Calculated properties

When lithium at the calcium position in Ba2Ca(BO3)2 (space group C2/m) is calculated with r²SCAN with HSE06 band edges (remark: further charges may be stable), the transition level above valence band (0/-1) is 1.34 eV and the transition level below conduction band (0/-1) is 4.56 eV. We ran DD-RSH-CAM on a vacancy on the sulfur sublattice in lanthanum silver oxysulfide (space group P4/nmm) (remark: further charges may be stable; The perfect crystal gains by a distortion that a defect or a carrier set off in another calculation, so it is probably unstable at 0 K, and these numbers are for the undistorted form) and found that its transition level above valence band (+2/+1) is 1.14 eV, its transition level below conduction band (+2/+1) is 1.68 eV, its transition level above valence band (+1/0) is 1.19 eV and its transition level below conduction band (+1/0) is 1.63 eV. We ran r²SCAN with HSE06 band edges on hydrogen in an interstitial position in sodium zinc phosphide (NaZnP) (space group P4/nmm) (under the most favorable growth conditions for the defect) and found that its formation energy with Fermi level at valence band top (charge +1) is 1.02 eV, its formation energy with Fermi level at valence band top (charge 0) is 2.33 eV and its formation energy with Fermi level at valence band top (charge -1) is 2.93 eV. When sulfur at the selenium position in bismuth diselenide (space group C2/m) (4i site at (0.35, 0, 0.39), under the growth conditions most favorable for the defect) is calculated with r²SCAN+rVV10 with HSE06 band edges, the formation energy with Fermi level at valence band top (charge 0) is 0.02 eV. We ran r²SCAN with HSE06 band edges on chlorine at the oxygen position in orthorhombic aluminum molybdate (8d site (0.17, 0.14, 0.19), growth conditions most favorable to the defect) and found that its formation energy with Fermi level in mid gap is 1.18 eV. We ran HSE06 on sodium in an interstitial position next to carbon at the oxygen position in alpha-quartz silicon dioxide (space group P3221) (remark: C_O–Na_i(+3) may not be converged; C_O–Na_i(+2) may not be converged; the host may rearrange around C_O–Na_i(+3)) and found that its transition level above valence band (+3/+2) is 0.90 eV and its transition level below conduction band (+3/+2) is 6.89 eV. When diffusion of the Cl_Se-V_Se complex in zinc(II) selenide (zinc-blende, triply positive) is calculated with r2SCAN (remark: The guest and the vacancy have formal charges of one sign, so they may repel, and be kept together only by the definition; this method missed its lab check), the migration barrier (in all three dimensions) is 1.48 eV. We ran r²SCAN+rVV10 on a randomly substituted solid solution of In0.375Ga0.625Se (space group P63/mmc) and found that its volume is 26.5 Å³/atom.